Computed values

crystal; symmetry; method; remark; result
beta-chromium(III) arsenate; -; r2SCAN+U; the magnetic order is undecided; "maximum local magnetic moment 2.41 μB; magnetization 0.52 T; E(lowest non-FM order) − E(FM) -0.3 meV per magnetic atom"
KSr2YSe4; Cmmm, #65; r2SCAN+rVV10; -; "theoretical density 4.36 g/cc; E_hull (compound itself excluded from the hull) 8 meV per atom; cohesive energy 4.71 eV atom⁻¹"